Calculated properties

Mn₀.₂₅Sc₀.₇₅CoSi in #62, configurationally random alloy
functional: DFT-r2SCAN
energy of formation: -0.7 eV/atom

ScInS2 in R-3m, Zr on Sc's site, in the growth that favours it most
functional: r2SCAN with HSE06 band edges
formation energy with Fermi level in mid gap: -0.13 eV

trigonal calcium lanthanum nitride (Ca₇LaN₃) in #156
functional: r2SCAN+rVV10
nearest neighbours (La–N): 2.42 Å
nearest neighbours (Ca–N): 2.45 Å

trigonal iron germanide (Fe₅Ge) in #164, (101̄1) surface plane, terminated by half a layer of Fe over Fe₂Ge
functional: DFT-r2SCAN
work function: 3.8 eV

Hf5NbC6 in C2/m
functional: DFT-r2SCAN
volume: 12 Å³/atom

triclinic ZnGa₃ON₃ in #1, N_O center, 1a (0.16, 0.83, 0.45)
functional: r2SCAN with HSE06 band edges
remark: further charges may be stable
transition level above valence band (0/-1): 0.34 eV
transition level below conduction band (0/-1): 2.27 eV

cubic lanthanum titanium trioxide
functional: DFT-r2SCAN
nearest neighbours (Ti–O): 1.97 Å
nearest neighbours (La–O): 2.78 Å

β-Si3N4 in P63/m, P on Si's site next to Si on N's site
functional: DFT-r2SCAN
remark: some electrons of P_Si–Si_N(-4) may be the host's own; P_Si–Si_N(-4) may not be converged; P_Si–Si_N can rearrange into a lower defect; the host may rearrange around P_Si–Si_N(-4); some electrons of P_Si(-3) may be the host's own
binding energy (positive if they attract) (P_Si(-3) + Si_N(-1) → P_Si–Si_N(-4)): 2.72 eV

triclinic sodium phosphide (NaP₁₅) in #2, S_P center, Wyck. 2i, x/a = 0.11, y/b = 0.91, z/c = 0.35
functional: r2SCAN+rVV10 with HSE06 band edges
unpaired electrons (charge +1): 0.00
unpaired electrons (charge 0): 1
unpaired electrons (charge -1): 0.00

SrCu2O4 in I41/a, interstitial H
functional: DFT-HSE06
transition level above valence band (+1/0): 1.37 eV
transition level below conduction band (+1/0): 0.95 eV

monoclinic Cu₂HgGeSeS₃ in #8, Hᵢ center
functional: DFT-HSE06
transition level above valence band (+1/0): 0.94 eV
transition level below conduction band (+1/0): 0.00 eV

monoclinic nickel rhodium selenide (NiRh₃Se₈) in #12
functional: r2SCAN+rVV10
exfoliation energy: 44.3 meV/Å²
exfoliation energy: 168 meV/atom
exfoliation energy from a better stacking: 44.7 meV/Å²
layer states at Fermi level: 0.73 per eV per atom
layer work function: 5.69 eV